hydrogen-covered germanium (111) surface, reaction GeH3SiH3(g) + H* → GeH3* + SiH4(g) (exchange with a surface group; the molecule's Ge atom gives one of its own H atoms to the leaving group, and takes the surface's) at a surface Ge atom, surface supercell of 1.25 nm²; r2SCAN+rVV10; ZPE(TS) − ZPE(adsorbed state): -0.07 eV; zero-point energy correction to the transition-state energy relative to the separated reactants: -0.05 eV; ΔZPE_ads before reaction: 0.02 eV; ZPE(separated products) − ZPE(separated reactants): -0.01 eV
gas-phase ion-pair formation e⁻ + Mg(OH)(Me-amd) → Mg(OH)⁺ + Me-amd⁻ + e⁻, Me-amd: N,N'-dimethylacetamidinato; CCSD(T)//ωB97X-D3(BJ) (remark: not checked against measurements); E_th (thermochemical, 0 K): 10.05 eV
gaseous GaCl3(py), name: trichloro(pyridine)gallium; G0W0@ωB97X-D3(BJ)//ωB97X-D3(BJ); binding energy of the occupied level numbered 1 from the HOMO, degenerate sets counted once: 10.9 eV
reaction Rh(acac)(cod)* → Rh(cyclo[CH2CH2CHCHCH2CHCHCH])(acac)* + H* on Rh(211) precovered with 5.6 CH3 per nm², 1.78 nm² cell, acac: acetylacetonate, cod: 1,5-cyclooctadiene; harmonic transition-state theory on rev-vdW-DF2 (remark: this method missed its lab check on clean surfaces' barriers; may be too fast, as any rise to the separated fragments isn't counted); log10 k_f(200 °C) in s⁻¹: 1.8; log10 k_f(300 °C) in s⁻¹: 3.6; log10 k_f(400 °C) in s⁻¹: 4.9; log10 γ (reaction probability per gas-phase collision with the surface, no blocking by the layer, 300 °C): -7.5